Relaxed structures from a DFT study of Ag on Au's site at the 1/2⟨110⟩ 60° dislocation in Au (Fm-3m)

They can include metastable forms and reference structures, such as a clean host or a free molecule. Learned potentials proposed many of the starting structures, and made any amorphous part.

The defect in the dipole's cell (AgAu629), relaxed in PBEsol with the first 417 atoms held:
630
Lattice="43.9403 0 -0.7218 1.2405 28.2963 0.7132 0 0 8.6613" pbc="T T T"
Au 25.762 1.048 -0.359
Au 20.598 1.246 -0.286
Au 27.482 3.318 -0.309
Au 22.343 3.484 -0.265
Au 42.462 10.467 -0.264
Au 29.203 5.614 -0.243
Au 34.266 5.583 -0.192
Au 24.117 5.735 -0.234
Au 30.933 7.942 -0.177
Au 25.957 8.037 -0.189
Au 40.888 8.031 -0.162
Au 37.557 10.347 -0.157
Au 35.922 7.942 -0.146
Au 32.637 10.303 -0.128
Au 27.719 10.375 -0.126
Au 29.42 12.727 -0.066
Au 24.541 12.894 -0.036
Au 31.095 15.093 -0.016
Au 26.217 15.231 0.034
Au 21.354 15.452 0.074
Au 27.898 17.572 0.098
Au 23.052 17.79 0.144
Au 24.841 20.127 0.2
Au 19.93 20.302 0.224
Au 26.924 22.434 0.218
Au 28.719 24.678 0.228
Au 3.418 10.666 0.269
Au 21.758 22.606 0.272
Au 23.527 24.86 0.304
Au 25.272 27.098 0.326
Au 1.867 8.208 0.388
Au 20.11 27.293 0.397
Au 0.494 5.775 0.713
Au 4.097 3.591 0.917
Au 28.332 0.979 1.065
Au 23.183 1.144 1.118
Au 7.662 1.351 1.085
Au 30.035 3.273 1.136
Au 18.012 1.334 1.193
Au 12.848 1.4 1.218
Au 24.919 3.391 1.15
Au 19.751 3.582 1.217
Au 31.735 5.588 1.218
Au 26.666 5.664 1.198
Au 21.545 5.822 1.233
Au 5.761 5.899 1.224
Au 43.357 8.107 1.224
Au 40.011 10.398 1.245
Au 9.334 3.659 1.262
Au 14.542 3.7 1.284
Au 36.798 5.597 1.295
Au 16.305 5.97 1.303
Au 33.429 7.931 1.283
Au 28.44 7.978 1.257
Au 38.409 7.977 1.301
Au 23.492 8.119 1.263
Au 18.646 8.322 1.307
Au 30.175 10.324 1.317
Au 35.1 10.313 1.308
Au 25.274 10.454 1.323
Au 41.872 5.698 1.374
Au 11.007 5.981 1.366
Au 9.122 8.33 1.445
Au 13.89 8.419 1.369
Au 20.42 10.669 1.357
Au 15.572 10.831 1.417
Au 31.869 12.694 1.362
Au 26.977 12.796 1.392
Au 22.11 13.006 1.426
Au 10.721 10.801 1.496
Au 12.356 13.234 1.533
Au 17.24 13.196 1.471
Au 28.654 15.142 1.455
Au 23.786 15.341 1.499
Au 18.917 15.545 1.533
Au 5.866 10.718 1.619
Au 7.485 13.149 1.627
Au 9.132 15.587 1.625
Au 14.023 15.634 1.564
Au 25.477 17.678 1.568
Au 20.619 17.889 1.6
Au 10.79 18.008 1.618
Au 15.715 18.008 1.606
Au 27.253 20.022 1.619
Au 12.456 20.394 1.639
Au 9.081 22.722 1.625
Au 7.237 27.334 1.633
Au 4.296 8.295 1.67
Au 22.399 20.224 1.661
Au 17.445 20.357 1.665
Au 24.326 22.521 1.693
Au 14.144 22.739 1.703
Au 19.211 22.674 1.725
Au 26.117 24.762 1.71
Au 10.732 25.063 1.705
Au 27.858 27.006 1.732
Au 0.971 10.565 1.813
Au 20.953 24.951 1.775
Au 15.841 25.058 1.786
Au 22.688 27.201 1.808
Au 12.407 27.382 1.825
Au 17.54 27.356 1.858
Au 3.093 5.848 2.314
Au 5.052 1.319 2.366
Au 25.762 1.048 2.528
Au 20.598 1.246 2.601
Au 10.262 1.38 2.627
Au 27.482 3.318 2.578
Au 22.343 3.484 2.622
Au 6.723 3.623 2.591
Au 29.203 5.614 2.644
Au 42.462 10.467 2.623
Au 15.429 1.388 2.66
Au 11.938 3.695 2.737
Au 17.148 3.66 2.698
Au 34.266 5.583 2.695
Au 24.117 5.735 2.653
Au 18.942 5.908 2.709
Au 30.933 7.942 2.711
Au 35.922 7.942 2.741
Au 25.957 8.037 2.698
Au 40.888 8.031 2.725
Au 21.054 8.219 2.725
Au 37.557 10.347 2.73
Au 8.383 5.939 2.796
Au 13.651 5.997 2.784
Au 11.514 8.386 2.846
Au 16.263 8.397 2.781
Au 32.637 10.303 2.759
Au 27.719 10.375 2.761
Au 22.843 10.556 2.78
Au 17.998 10.77 2.828
Au 29.42 12.727 2.821
Au 13.146 10.839 2.897
Au 24.541 12.894 2.851
Au 19.678 13.114 2.891
Au 14.798 13.238 2.943
Au 31.095 15.093 2.871
Au 26.217 15.231 2.922
Au 6.713 8.3 2.967
Au 8.297 10.752 2.992
Au 9.92 13.196 3.019
Au 21.354 15.452 2.961
Au 11.576 15.624 3.033
Au 16.472 15.608 2.99
Au 27.898 17.572 2.985
Au 23.052 17.79 3.031
Au 18.173 17.963 3.049
Au 5.044 13.1 3.134
Au 6.69 15.538 3.118
Au 8.333 17.971 3.086
Au 13.252 18.023 3.052
Au 24.841 20.127 3.087
Au 19.93 20.302 3.111
Au 9.963 20.378 3.069
Au 14.952 20.387 3.098
Au 26.924 22.434 3.105
Au 11.613 22.74 3.112
Au 28.719 24.678 3.115
Au 8.168 25.039 3.072
Au 3.418 10.666 3.156
Au 21.758 22.606 3.159
Au 16.676 22.719 3.165
Au 23.527 24.86 3.191
Au 18.393 25.019 3.232
Au 13.289 25.069 3.204
Au 25.272 27.098 3.213
Au 9.827 27.364 3.191
Au 1.867 8.208 3.275
Au 20.11 27.293 3.284
Au 14.975 27.384 3.3
Au 0.494 5.775 3.6
Au 4.097 3.591 3.804
Au 28.332 0.979 3.952
Au 23.183 1.144 4.005
Au 7.662 1.351 3.972
Au 30.035 3.273 4.023
Au 24.919 3.391 4.037
Au 18.012 1.334 4.08
Au 12.848 1.4 4.105
Au 19.751 3.582 4.104
Au 9.334 3.659 4.149
Au 31.735 5.588 4.105
Au 26.666 5.664 4.085
Au 21.545 5.822 4.12
Au 5.761 5.899 4.111
Au 28.44 7.978 4.144
Au 43.357 8.107 4.111
Au 40.011 10.398 4.132
Au 14.542 3.7 4.171
Au 36.798 5.597 4.182
Au 16.305 5.97 4.191
Au 33.429 7.931 4.17
Au 38.409 7.977 4.188
Au 23.492 8.119 4.15
Au 18.646 8.322 4.194
Au 30.175 10.324 4.204
Au 35.1 10.313 4.195
Au 25.274 10.454 4.21
Au 20.42 10.669 4.245
Au 31.869 12.694 4.249
Au 41.872 5.698 4.261
Au 11.007 5.981 4.253
Au 9.122 8.33 4.332
Au 13.89 8.419 4.257
Au 15.572 10.831 4.304
Au 26.977 12.796 4.279
Au 22.11 13.006 4.313
Au 28.654 15.142 4.342
Au 10.721 10.801 4.383
Au 12.356 13.234 4.42
Au 17.24 13.196 4.358
Au 23.786 15.341 4.386
Au 18.917 15.545 4.42
Au 5.866 10.718 4.506
Au 7.485 13.149 4.514
Au 9.132 15.587 4.512
Au 14.023 15.634 4.451
Au 25.477 17.678 4.455
Au 20.619 17.889 4.487
Au 10.79 18.008 4.505
Au 15.715 18.008 4.493
Au 27.253 20.022 4.506
Au 22.399 20.224 4.548
Au 12.456 20.394 4.526
Au 9.081 22.722 4.512
Au 7.237 27.334 4.52
Au 4.296 8.295 4.557
Au 17.445 20.357 4.552
Au 24.326 22.521 4.58
Au 14.144 22.739 4.59
Au 19.211 22.674 4.612
Au 26.117 24.762 4.597
Au 10.732 25.063 4.592
Au 27.858 27.006 4.62
Au 0.971 10.565 4.7
Au 20.953 24.951 4.662
Au 15.841 25.058 4.673
Au 22.688 27.201 4.695
Au 12.407 27.382 4.712
Au 17.54 27.356 4.746
Au 3.093 5.848 5.201
Au 5.052 1.319 5.253
Au 25.762 1.048 5.415
Au 20.598 1.246 5.488
Au 10.262 1.38 5.514
Au 15.429 1.388 5.547
Au 27.482 3.318 5.465
Au 22.343 3.484 5.51
Au 6.723 3.623 5.478
Au 29.203 5.614 5.531
Au 24.117 5.735 5.54
Au 42.462 10.467 5.51
Au 11.938 3.695 5.624
Au 17.148 3.66 5.586
Au 34.266 5.583 5.582
Au 18.942 5.908 5.596
Au 30.933 7.942 5.598
Au 35.922 7.942 5.628
Au 25.957 8.037 5.586
Au 40.888 8.031 5.612
Au 21.054 8.219 5.612
Au 32.637 10.303 5.647
Au 37.557 10.347 5.617
Au 27.719 10.375 5.648
Au 8.383 5.94 5.683
Au 13.651 5.997 5.671
Au 11.514 8.386 5.733
Au 16.263 8.397 5.668
Au 22.843 10.556 5.667
Au 17.998 10.77 5.715
Au 29.42 12.727 5.709
Au 24.541 12.894 5.738
Au 13.145 10.839 5.784
Au 19.678 13.114 5.778
Au 14.798 13.238 5.83
Au 31.095 15.093 5.758
Au 26.217 15.231 5.809
Au 21.354 15.452 5.848
Au 6.713 8.3 5.855
Au 8.297 10.752 5.879
Au 9.92 13.196 5.906
Au 11.576 15.624 5.92
Au 16.472 15.608 5.877
Au 27.898 17.572 5.872
Au 23.052 17.79 5.918
Au 13.252 18.023 5.939
Au 18.173 17.963 5.936
Au 3.418 10.666 6.043
Au 5.044 13.1 6.021
Au 6.69 15.538 6.005
Au 8.333 17.971 5.973
Au 24.841 20.127 5.974
Au 19.93 20.302 5.998
Au 9.963 20.378 5.956
Au 14.952 20.387 5.985
Au 26.924 22.434 5.992
Au 21.758 22.606 6.046
Au 11.613 22.74 5.999
Au 28.719 24.678 6.002
Au 8.168 25.039 5.959
Au 16.676 22.719 6.052
Au 23.527 24.86 6.078
Au 18.393 25.019 6.119
Au 13.289 25.069 6.091
Au 25.272 27.098 6.1
Au 9.827 27.364 6.078
Au 1.867 8.208 6.162
Au 20.11 27.293 6.171
Au 14.975 27.384 6.187
Au 0.494 5.775 6.487
Au 4.097 3.591 6.692
Au 28.332 0.979 6.839
Au 23.183 1.144 6.893
Au 7.662 1.351 6.859
Au 30.035 3.273 6.91
Au 24.919 3.391 6.925
Au 18.012 1.334 6.968
Au 12.848 1.4 6.992
Au 19.751 3.582 6.991
Au 9.334 3.659 7.037
Au 31.735 5.588 6.992
Au 26.666 5.664 6.973
Au 21.545 5.822 7.007
Au 5.761 5.899 6.998
Au 28.44 7.978 7.031
Au 23.492 8.119 7.038
Au 43.357 8.107 6.999
Au 40.011 10.398 7.019
Au 14.542 3.7 7.058
Au 36.798 5.597 7.069
Au 41.872 5.698 7.149
Au 11.007 5.981 7.14
Au 16.305 5.97 7.078
Au 33.429 7.931 7.057
Au 38.409 7.977 7.075
Au 18.646 8.322 7.081
Au 13.89 8.419 7.144
Au 30.175 10.324 7.091
Au 35.1 10.313 7.083
Au 25.274 10.454 7.098
Au 20.42 10.669 7.131
Au 31.869 12.694 7.136
Au 9.122 8.33 7.219
Au 15.572 10.831 7.191
Au 26.977 12.796 7.167
Au 22.11 13.006 7.2
Au 17.24 13.196 7.245
Au 28.654 15.142 7.23
Au 10.721 10.801 7.27
Au 12.356 13.234 7.307
Au 23.786 15.341 7.274
Au 18.917 15.545 7.307
Au 14.023 15.634 7.338
Au 25.477 17.678 7.343
Au 4.296 8.295 7.444
Au 5.866 10.718 7.393
Au 7.485 13.149 7.402
Au 9.132 15.587 7.399
Au 20.619 17.889 7.374
Au 10.79 18.008 7.392
Au 15.715 18.008 7.38
Au 27.253 20.022 7.394
Au 22.399 20.224 7.435
Au 12.456 20.394 7.413
Au 17.445 20.357 7.439
Au 9.081 22.722 7.399
Au 7.237 27.334 7.407
Au 24.326 22.521 7.468
Au 14.144 22.739 7.477
Au 19.211 22.674 7.499
Au 26.117 24.762 7.485
Au 20.953 24.951 7.549
Au 10.732 25.063 7.479
Au 27.858 27.006 7.507
Au 0.971 10.565 7.586
Au 15.841 25.058 7.56
Au 22.688 27.201 7.582
Au 12.407 27.382 7.599
Au 17.54 27.356 7.633
Au 5.052 1.319 8.14
Au 3.093 5.848 8.088
Au 10.262 1.38 8.401
Au 15.429 1.388 8.434
Au 6.723 3.623 8.365
Au 11.938 3.695 8.511
Au 17.148 3.66 8.472
Au 18.942 5.908 8.483
Au 21.054 8.219 8.499
Au 8.383 5.939 8.569
Au 13.651 5.997 8.558
Au 11.514 8.386 8.62
Au 16.263 8.397 8.555
Au 22.843 10.556 8.554
Au 17.998 10.77 8.602
Au 6.713 8.3 8.741
Au 13.146 10.839 8.671
Au 19.678 13.114 8.665
Au 14.798 13.238 8.717
Au 8.297 10.752 8.766
Au 9.92 13.196 8.793
Au 11.576 15.624 8.807
Au 16.472 15.608 8.764
Au 13.252 18.023 8.826
Au 18.173 17.963 8.823
Au 9.963 20.378 8.843
Au 8.168 25.039 8.846
Au 5.044 13.1 8.908
Au 6.69 15.538 8.892
Au 8.333 17.971 8.86
Au 14.952 20.387 8.872
Au 11.613 22.74 8.886
Au 16.676 22.719 8.939
Au 18.393 25.019 9.006
Au 13.289 25.069 8.977
Au 9.827 27.364 8.965
Au 14.975 27.384 9.074
Au 30.898 0.944 -0.378
Au 36.045 0.956 -0.277
Au 32.587 3.256 -0.283
Au 44.093 12.923 -0.321
Au 37.706 3.28 -0.157
Au 39.203 12.779 -0.186
Au 40.848 15.216 -0.199
Au 42.473 17.647 -0.216
Au 41.22 1.049 -0.071
Au 39.331 5.637 -0.108
Au 34.317 12.697 -0.105
Au 35.973 15.121 -0.089
Au 37.597 17.564 -0.059
Au 42.843 3.411 -0.025
Au 32.75 17.486 0.032
Au 39.179 20.023 -0.021
Au 29.639 19.94 0.147
Au 34.388 19.934 0.084
Au 32.209 22.332 0.144
Au 37.492 22.379 0.132
Au 33.934 24.628 0.187
Au 39.151 24.693 0.318
Au 30.442 26.945 0.265
Au 35.611 26.939 0.293
Au 1.799 15.388 0.37
Au 40.817 27 0.538
Au 42.751 22.472 0.554
Au 44.376 24.81 0.686
Au 2.457 1.238 0.805
Au 33.466 0.94 1.095
Au 35.143 3.26 1.212
Au 41.647 12.838 1.196
Au 43.294 15.286 1.172
Au 38.634 0.984 1.278
Au 36.761 12.731 1.305
Au 38.409 15.168 1.305
Au 40.027 17.599 1.318
Au 41.593 20.029 1.275
Au 43.804 1.139 1.447
Au 40.27 3.332 1.356
Au 33.537 15.089 1.395
Au 35.175 17.517 1.435
Au 30.323 17.503 1.511
Au 36.774 19.989 1.493
Au 4.002 22.617 1.543
Au 2.064 27.17 1.466
Au 32.014 19.908 1.559
Au 7.476 20.34 1.624
Au 34.849 22.341 1.564
Au 29.554 22.365 1.624
Au 31.325 24.631 1.641
Au 5.602 24.983 1.559
Au 4.245 15.476 1.738
Au 5.879 17.918 1.687
Au 2.531 20.206 1.712
Au 40.093 22.418 1.681
Au 36.536 24.658 1.66
Au 33.024 26.925 1.705
Au 2.598 13.027 1.765
Au 0.98 17.746 1.848
Au 38.205 26.97 1.83
Au 41.761 24.724 1.976
Au 43.41 27.071 2.104
Au 1.488 3.501 2.22
Au 30.898 0.944 2.509
Au 36.043 0.959 2.61
Au 32.587 3.255 2.604
Au 44.093 12.922 2.566
Au 44.023 20.102 2.556
Au 37.706 3.28 2.73
Au 39.203 12.779 2.701
Au 40.849 15.215 2.688
Au 42.472 17.652 2.67
Au 41.219 1.048 2.816
Au 39.331 5.636 2.779
Au 34.317 12.697 2.782
Au 35.974 15.122 2.799
Au 37.598 17.566 2.829
Au 42.842 3.41 2.862
Au 32.75 17.485 2.92
Au 39.181 20.021 2.866
Au 1.433 22.539 2.914
Au 3.028 24.901 2.939
Au 29.64 19.94 3.034
Au 34.388 19.932 2.973
Au 32.203 22.332 3.032
Au 37.48 22.379 3.019
Au 6.548 22.68 3.027
Au 4.652 27.264 2.983
Au 4.998 20.284 3.091
Au 33.93 24.628 3.075
Au 3.428 17.845 3.199
Au 39.141 24.696 3.211
Au 30.441 26.945 3.152
Au 35.608 26.94 3.181
Au 1.799 15.388 3.257
Au 42.768 22.469 3.449
Au 40.815 26.997 3.426
Au 44.378 24.81 3.573
Au 2.457 1.239 3.691
Au 33.466 0.94 3.983
Au 35.143 3.259 4.1
Au 41.647 12.837 4.084
Au 43.294 15.285 4.057
Au 38.634 0.984 4.164
Au 40.271 3.332 4.243
Au 36.761 12.732 4.192
Au 38.409 15.168 4.193
Au 40.027 17.601 4.206
Au 41.597 20.027 4.168
Au 43.805 1.14 4.334
Au 33.537 15.089 4.283
Au 35.175 17.517 4.322
Au 30.323 17.503 4.398
Au 32.013 19.907 4.447
Au 36.777 19.99 4.381
Au 34.855 22.341 4.449
Au 4.007 22.617 4.429
Au 5.604 24.983 4.446
Au 2.064 27.17 4.353
Au 7.476 20.34 4.511
Au 29.554 22.365 4.512
Au 31.326 24.631 4.529
Au 36.536 24.659 4.547
Au 4.245 15.476 4.625
Au 5.879 17.918 4.574
Au 2.531 20.205 4.597
Au 40.112 22.421 4.578
Au 33.024 26.925 4.593
Au 2.598 13.026 4.652
Au 0.98 17.745 4.735
Au 38.205 26.971 4.714
Au 41.768 24.724 4.868
Au 43.412 27.072 4.992
Au 1.488 3.501 5.107
Au 30.898 0.944 5.396
Au 44.027 20.101 5.443
Au 36.045 0.956 5.498
Au 32.586 3.256 5.491
Au 44.093 12.924 5.454
Au 37.706 3.28 5.617
Au 39.203 12.779 5.589
Au 40.848 15.216 5.575
Au 42.474 17.644 5.555
Au 41.22 1.05 5.703
Au 42.843 3.411 5.749
Au 39.331 5.636 5.666
Au 34.317 12.697 5.669
Au 35.974 15.122 5.686
Au 37.598 17.568 5.716
Au 32.75 17.486 5.807
Au 39.186 20.03 5.755
Au 1.442 22.54 5.8
Au 3.03 24.903 5.825
Au 29.639 19.94 5.921
Au 34.388 19.934 5.861
Au 32.211 22.332 5.919
Au 37.498 22.383 5.907
Au 6.548 22.68 5.915
Au 4.653 27.265 5.87
Au 4.998 20.284 5.978
Au 33.934 24.628 5.963
Au 30.442 26.945 6.039
Au 1.799 15.388 6.144
Au 3.428 17.846 6.087
Au 39.153 24.693 6.1
Au 35.611 26.938 6.069
Au 42.769 22.467 6.337
Au 40.818 27.001 6.313
Au 44.381 24.811 6.461
Au 2.458 1.239 6.578
Au 33.466 0.94 6.869
Au 43.294 15.286 6.946
Au 35.143 3.259 6.987
Au 41.647 12.838 6.971
Au 38.635 0.985 7.051
Au 40.271 3.332 7.13
Au 36.761 12.732 7.079
Au 38.409 15.169 7.079
Au 40.027 17.604 7.093
Au 41.601 20.023 7.052
Au 43.809 1.143 7.221
Au 33.537 15.089 7.17
Au 35.175 17.519 7.209
Au 2.067 27.172 7.239
Au 30.323 17.503 7.285
Au 32.013 19.908 7.334
Au 36.779 19.993 7.266
Au 34.863 22.342 7.336
Au 4.003 22.617 7.318
Au 5.603 24.983 7.334
Au 7.476 20.34 7.399
Au 29.557 22.365 7.399
Au 31.326 24.631 7.416
Au 36.544 24.657 7.435
Au 2.598 13.026 7.539
Au 4.245 15.476 7.512
Au 5.879 17.918 7.461
Au 2.531 20.206 7.486
Ag 40.112 22.409 7.461
Au 33.024 26.925 7.479
Au 0.98 17.746 7.623
Au 38.21 26.968 7.603
Au 41.765 24.728 7.749
Au 43.418 27.078 7.878
Au 1.489 3.502 7.994
Au 44.025 20.104 8.332
Au 1.433 22.54 8.69
Au 3.028 24.902 8.713
Au 6.547 22.68 8.802
Au 4.652 27.264 8.757
Au 4.998 20.284 8.865
Au 3.428 17.846 8.973
